Q: What does rev-vdW-DF2 give for the reaction CH3CH2CH2* → CH3CHCH2* + H* on Al-terminated D023-ZrAl3(110)?
A: The carbon-hydrogen distance in the activated complex (bond being broken) is 1.65 Å, the magnitude of the imaginary frequency at the transition state in the rigid-slab approximation is 731 1/cm, the net Bader charge of the adsorbate at the transition state is -0.83 e and the ΔZPE‡ (forward) is -0.17 eV.

Task: estimate the CCSD(T)//ωB97X-D3(BJ) result for the gas-phase dissociation Pt(CO)2(NCMe) → Pt(CO)(NCMe) + CO (NCMe: acetonitrile) (remark: not checked against measurements).
Answer: BDE(0 K) 0.53 eV

Q: What does DD-PBE0 on HSE06 geometries give for the Rh_{Ge} defect in rutile GeO2 (P42/mnm) (charge 0, spin 1/2, about D2h symmetry, nucleus: O with 2 Ge at 1.88 Å and 1 Rh at 1.93 Å, 1.93 Å from the atom with the most spin, mean of 2 alike)?
A: The ¹⁷O hyperfine coupling (A_xx + A_yy + A_zz)/3 is -7.17 MHz, the anisotropic part b of the ¹⁷O hyperfine interaction (A∥ = a_iso + 2b) is -15.5 MHz, the oxygen-17 quadrupole coupling constant (QCC) is 6.80 MHz and the integrated spin magnetization in the atom's Voronoi volume is 0.086 electrons.

Q: What does HSE06 ΔSCF on r2SCAN geometries give for the N_{S}-Nb_{Mo} associate in 2H-MoS2 (P63/mmc) (2H polytype, at the measured lattice, charge 0, atom: Mo with 1 N at 2.00 Å and 5 S at 2.40 to 2.43 Å, 2.0 Å from the defect) (remark: such values missed their lab check, which had only other elements)?
A: The Mo 3d core-level shift relative to the perfect crystal is -0.05 eV.

Q: What does r2SCAN give for Co substituting for Ru at the RuAl(110)/N-terminated TiN(111) coincidence interface (substituting on the most open Ru site, one solute atom per 1.64 nm², matched at 13:21 surface cells, rotated by 11.3°, TiN strained by 1.7% and -1.2%) (remark: not checked against measurements; an idealized interface, with no sites tried inside the TiN)?
A: The energy of the segregated solute minus that of the solute on a substitutional site in bulk RuAl is 0.01 eV.

Q: What does rev-vdW-DF2 give for the gas–solid reaction 4 Ti(CH3)Cl3(g) + Al(CH3)3(g) → TiAl(s) + 3 TiCl4(g) + 7 CH3(g) (remark: this method missed its lab check, putting depositions too far uphill)?
A: The reaction energy (electronic) is 11.71 eV, the reaction free energy at 200 °C with each gas at 1 bar is 8.19 eV, the reaction free energy at 300 °C with each gas at 1 bar is 7.57 eV and the reaction free energy at 400 °C with each gas at 1 bar is 6.96 eV.

Task: estimate the vdW-DF2 result for SiH3(NMe2) adsorbed on bare Cu(110) (coverage 0.93 per nm², intact) (remark: at best metastable, as a reacted form is lower in r2SCAN+rVV10).
Answer: shortest bond length between an N atom of the adsorbate and an Cu atom of the surface 2.29 Å

Task: estimate the HSE06 result for S at an O vacancy near the interface of a HfO2/SiO2 stack on Si(001) (0.1 Å into the amorphous SiO2 from interface 1, the upper (001) face of Si against SiO2) (remark: one site in one model; includes a wider rearrangement of the stack; not checked against measurements).
Answer: binding energy of S relative to a free S atom (positive if bound), charge state 0 before and after binding 3.71 eV, binding energy relative to an isolated S atom with the Fermi level at the Si valence band maximum (positive = bound) 3.71 eV, sulfur binding energy referenced to the free atom for a Fermi level in the middle of the silicon band gap (positive when bound) 3.71 eV and sulfur binding energy referenced to the free atom for a Fermi level at the silicon conduction band edge (positive when bound) 3.71 eV

Task: estimate the r2SCAN+rVV10 result for the band of the skeletal bend at CH bonded to two C and Ru (mixed with the bend of CH bonded to two C and Ru; the 2nd highest in wavenumber of 3 such; one mode per cell) at the reacting site after the step Ru(EtCp)2 → C14H17Ru* + H* (Ru(EtCp)2 dissociates at a C-H bond of an ethyl's CH3) on Ir(111), with a quarter layer of O in fcc hollows (2×2) (1.0 nm² cell) (remark: not checked against measurements; the product may have lower forms).
Answer: IR band intensity per simulation cell (electric field along the surface normal) 0.0 km/mol

Task: estimate the r2SCAN on r2SCAN+rVV10 geometries result for a C atom (in a molecule with no bond to the surface; bonded to 3 H and C; C-C 1.51 Å; one of 3 alike) of intact adsorbed Zr(NEtMe)4 on hydroxylated α-cristobalite SiO2(101) (single silanols, 4.9 OH/nm²) (coverage 0.61 per nm²) (remark: at best metastable, as a reacted form is lower).
Answer: C Bader charge (ground state) 0.02 e, Bader charge of C with the core hole (hole charge included) -1.09 e, gain in QTAIM electron population of the adsorbate due to the core hole (exaggerates the charge transfer) 0.06 and difference between the highest and lowest initial-state C 1s shifts of like atoms 0.22 eV

Q: What does r2SCAN give for F on O's site in amorphous InGaZnO4 of low density (5.53 g/cm³) (at an O site originally bonded to Zn at 1.82 Å, Ga at 1.90 Å, In at 2.21 Å, In at 2.49 Å, Fermi level at the conduction band minimum, against ½F2 and ½O2) (remark: a learned potential made the glass; not checked against measurements; one site in one model)?
A: The energy of formation for charge state +1 is -0.28 eV.

Task: estimate the r2SCAN-D4/SMD//B3LYP-D4 result for Si–H bond breaking in the silicon cluster model Si(SiH3)(OH)2–H by the OH⁻ anion and N(CH3)4⁺ cation in aqueous solution (3 further explicit waters, etchant at 1 mol/L, its parts already together, associative path) (remark: this method missed its lab check).
Answer: Gibbs free energy barrier at 25 °C (largest rise from the reactants or any preceding minimum) 44.7 kJ mol⁻¹ and log10 k (Eyring, per bond, k in s⁻¹, 25 °C, 1 M preassociated etchant) 5.0

Task: estimate the HSE06 result for Mn on Ti's site in rutile TiO2 (P42/mnm) (net spin 4 μB at charge +1 and 3 μB at charge 0) (remark: the same atoms are lower as another defect; depends on the cell's size; the host also self-traps holes; such energies were too low in their lab check).
Answer: vertical valence-band-to-defect transition energy, initial charge +1 1.46 eV

Task: estimate the HSE06 result for the Zr_{La}-v_{La} associate in hexagonal La2O3 (P-3m1) (in its lowest form at each charge) (remark: the supercell may bias an open shell's anisotropy; not checked against measurements).
Answer: defect level E(-2/-3) − E_v, hydrostatic strain with ΔV/V₀ = -1.5% 5.105 eV, defect level E(-2/-3) − E_v, hydrostatic strain with ΔV/V₀ = +1.5% 5.050 eV, defect level E(-2/-3) − E_v, (001) biaxial strain of -2% 5.203 eV, defect level E(-2/-3) − E_v, (001) biaxial strain of +2% 4.852 eV, defect level E(-2/-3) − E_v in the most stable orientation, uniaxially stressed along [100] to -1% strain 5.057 eV and defect level E(-2/-3) − E_v in the most stable orientation, uniaxially stressed along [100] to +1% strain 5.041 eV

Task: estimate the DD-r2SCAN result for Ca on Al's site next to Cl on O's site in α-Al2O3 (R-3c) (in its lowest form at each charge) (remark: the supercell may bias an open shell's anisotropy; not checked against measurements).
Answer: biaxial strain coefficient of the formation energy ((001) plane, tensile strain positive) in charge state +2, Fermi energy at the valence-band maximum -501 meV/%, rate of change of the formation energy with uniaxial-stress tensile strain along [100], q = +2, Fermi energy at the valence band edge, lowest value over orientations -229 meV/% and maximum strain derivative of the defect formation energy over orientations, uniaxial tension along [100], charge state +2, Fermi level at the VBM -103 meV/%

Q: What does r2SCAN give for an O atom (neighbours Ga at 1.86 Å (which has 5 O), Zn at 1.97 Å (4 O), Zn at 1.99 Å (4 O), Zn at 2.28 Å (3 O); 2.77 Å from the defect) at interstitial H (charge -1; as H on metal; nearest metals Zn at 1.6 Å, Ga at 2.9 Å, Zn at 3.0 Å, Zn at 3.2 Å and Ga at 3.4 Å) in Ga-Zn-O in the amorphous phase (Ga:Zn at. ratio 1:2) (remark: such values missed their lab check; a learned potential made the glass; usually not the lowest form at this charge)?
A: The ¹⁷O quadrupolar coupling constant C_Q is -3.76 MHz and the electric field gradient asymmetry parameter is 0.11.